With r2SCAN, we obtain for P on Si's site with added H near the interface of HfO2/SiO2 on Si(001) (in the silicon, 2.1 Å away from interface 1 with SiO2, top (001) face) (remark: one site in one model; includes a wider rearrangement of the stack; not checked against measurements) a binding energy referenced to interstitial hydrogen 6.5 Å inside the silicon (positive when bound, Fermi level at the silicon valence band edge) of 1.33 eV, a binding energy E_b vs. H_i located 6.5 Å into the Si (E_F at mid-gap of Si, positive = bound) of 2.08 eV and an energy gained on trapping H from an interstitial site 6.5 Å deep in the Si with E_F at the bottom of the Si conduction band of 2.12 eV.